Calculated properties

Ni$_{5}$SiAs (P4/mmm) was studied in HSE06 (remark: doubtful: it includes the strain energy of another functional's geometry), where its ΔH$_{f}$ equals -0.37 eV per atom.

Within HSE06, VSnS2Se2 (P-3m1) (remark: doubtful: it includes the strain energy of another functional's geometry) is found to have a ΔH$_{f}$ of -0.62 eV per atom.

MgCdSnSeS$_{2}$ (Cm) was studied in HSE06, where its ΔH$_{f}$ equals -0.80 eV per atom.

cesium magnesium hydride (Cs$_{2}$MgH$_{4}$) (I4/mmm) was studied in LDA, where its ΔH$_{f}$ equals -0.40 eV per atom.

Within RPA@r2SCAN, ScNbCr4 (F-43m) is found to have a ΔH$_{f}$ of -0.03 eV per atom.

Cs$_{3}$K$_{3}$TeS$_{2}$Se$_{3}$ (R3) was studied in PBEsol, where its ΔH$_{f}$ equals -0.92 eV per atom.

the Mg-Pd-Sn compound Mg$_{5}$PdSn (P4/mmm) was studied in HSE06, where its ΔH$_{f}$ equals -0.39 eV per atom.

Li$_{3}$TaSe$_{3}$S (Cm) was studied in PBEsol, where its ΔH$_{f}$ equals -1.01 eV per atom.